[G0W0@r2SCAN] LiSrP (P63/mmc), gap: G0W0, wavelength: 589, thickness: 500: calculated band gap by G0W0 to which the spectrum is moved = 2.54 eV